Computed values

## Ba2Ir3O9 [I23], isolated Ti solute atom
r2SCAN results
remark: it replaces Ir
dissolution energy at saturation: 1.30 eV
volume difference relative to the pure host: -1.3 Å³ per solute atom

## MnCoGe [Pnma], dilute P solute
r2SCAN results
remark: it replaces Ge
dissolution energy at saturation: 0.02 eV
volume difference relative to the pure host: -2.8 Å³ per solute atom

## Mg5Pd2 [P63/mmc], dilute Ge solute
r2SCAN results
remark: it replaces Pd
dissolution energy at saturation: 0.08 eV
volume difference relative to the pure host: 4.2 Å³ per solute atom

## ScGe2 [Cmcm], dilute S solute
r2SCAN results
remark: it replaces Ge
dissolution energy at saturation: 1.52 eV
volume difference relative to the pure host: -3.3 Å³ per solute atom

## tetragonal perovskite SrRuO3 [I4/mcm], dilute nitrogen substitutional on oxygen
r2SCAN results
dissolution energy at saturation: 0.64 eV
volume difference relative to the pure host: -0.4 Å³ per solute atom

## Sn3Ge [P-4m2], isolated Ti solute atom
r2SCAN results
remark: it replaces Sn
dissolution energy at saturation: 2.48 eV
volume difference relative to the pure host: -9.0 Å³ per solute atom

## Mn2Al3 [P4_132], isolated Si solute atom
r2SCAN results
remark: it replaces Mn
dissolution energy at saturation: 0.54 eV
volume difference relative to the pure host: 2.2 Å³ per solute atom

## pyrite-type PtBi2 [Pa-3], isolated Ir solute atom
r²SCAN+rVV10 results
remark: it replaces Pt
dissolution energy at saturation: 0.18 eV
volume difference relative to the pure host: -3.6 Å³ per solute atom

## Sr2Cr3As2O2 [I4/mmm], isolated Si solute atom
r2SCAN results
remark: it replaces As
dissolution energy at saturation: 2.59 eV
volume difference relative to the pure host: -2.1 Å³ per solute atom

## EuCo2As2 [I4/mmm], isolated Sr solute atom
r2SCAN results
remark: it replaces Eu
dissolution energy at saturation: 0.11 eV
volume difference relative to the pure host: 3.5 Å³ per solute atom

## Ni3Sn-type Mn3Sn, isolated S solute atom
r2SCAN results
remark: it replaces Mn
dissolution energy at saturation: 1.73 eV
volume difference relative to the pure host: 6.7 Å³ per solute atom

## Ca5Ir3O12 [P-62m], isolated Al solute atom
r2SCAN results
remark: it replaces Ir
dissolution energy at saturation: 0.64 eV
volume difference relative to the pure host: -3.2 Å³ per solute atom

## Mn3Al10 [P63/mmc], dilute Sn solute
r2SCAN results
remark: it replaces Al
dissolution energy at saturation: 0.79 eV
volume difference relative to the pure host: 7.7 Å³ per solute atom

## WC-type MoN, dilute boron substitutional on nitrogen
r2SCAN results
dissolution energy at saturation: -0.12 eV
volume difference relative to the pure host: 1.4 Å³ per solute atom

## Hf2PdSb3 [P-4m2], isolated W solute atom
r2SCAN results
remark: it replaces Hf
dissolution energy at saturation: 1.49 eV
volume difference relative to the pure host: -9.2 Å³ per solute atom

## Zr3Ge [P4_2/n], dilute boron substitutional on germanium
r2SCAN results
dissolution energy at saturation: 0.82 eV
volume difference relative to the pure host: -11.4 Å³ per solute atom

## η2-CuAl [C2/m], isolated Ga solute atom
r2SCAN results
remark: it replaces Al
dissolution energy at saturation: 0.05 eV
volume difference relative to the pure host: 0.2 Å³ per solute atom

## Hf2Ga3 [Fdd2], isolated Si solute atom
r2SCAN results
remark: it replaces Ga
dissolution energy at saturation: 0.21 eV
volume difference relative to the pure host: -2.8 Å³ per solute atom

## Hf3Ge2 [P4/mbm], dilute Zn solute
r2SCAN results
remark: it replaces Ge
dissolution energy at saturation: 0.41 eV
volume difference relative to the pure host: 0.2 Å³ per solute atom

## CaPd2P2 [I4/mmm], isolated Cu solute atom
r2SCAN results
remark: it replaces Pd
dissolution energy at saturation: 0.04 eV
volume difference relative to the pure host: -2.6 Å³ per solute atom

## orthorhombic MnCoSi, isolated Ta solute atom
r2SCAN results
remark: it replaces Mn
dissolution energy at saturation: 0.71 eV
volume difference relative to the pure host: 6.2 Å³ per solute atom
μ_solute: 0.1 μB

## Al8C3N4 [R-3m], dilute Si solute
r2SCAN results
remark: it replaces Al
dissolution energy at saturation: -1.38 eV
volume difference relative to the pure host: -4.6 Å³ per solute atom

## Ti8GeSi7 [P-1], isolated Y solute atom
r2SCAN results
remark: it replaces Ti
dissolution energy at saturation: 1.83 eV
volume difference relative to the pure host: 13.2 Å³ per solute atom

## Sr3Ir4Ga4 [I-43m], dilute Mn solute
r2SCAN results
remark: it replaces Ir
dissolution energy at saturation: 0.08 eV
volume difference relative to the pure host: 5.8 Å³ per solute atom
μ_solute: 3.8 μB